Formula	Symmetry	Case	Method	Remark	Result
Hf2S3Te	Pm	sheet, 2 layers	DFT (LDA)	doubtful	work function 5.22 eV
W5Mo	P4/mmm	(110) surface, 6.7 Å film	DFT-r2SCAN	doubtful	density of states within about 0.2 eV of the Fermi level 0.884 states/eV per atom
PbHfO3	R3c	Ag substituting for Pb, 1 in 6	DFT-HSE06	-	substitution energy 3.24 eV
TiFe2Ir	F-43m	neutral Fe vacancy (next to 4 Fe and 4 Ti), 32-atom cell, from the pure elements	DFT-PBEsol	-	defect formation energy 1.50 eV
orthorhombic KAuSe (100) surface	Cmcm	9.7 Å film	optPBE-vdW	-	ionization energy 4.49 eV
tetragonal Tl₂MnCl₂Br₄	I4/mmm	neutral Cl interstitial, 36-atom cell, from the pure elements	r²SCAN+rVV10	doubtful: the cell's symmetry or starting geometry may have kept it from a lower structure	defect formation energy 1.71 eV
Sc2Pt2Ga3Al	Cm	-	r²SCAN+SOC	doubtful: it includes the strain energy of another functional's geometry	energy of formation -0.98 eV/atom
tetragonal Co₅Ga₄Al (101) surface	P4/mmm	11.1 Å film	DFT-PBEsol	-	surface energy 2.61 J/m2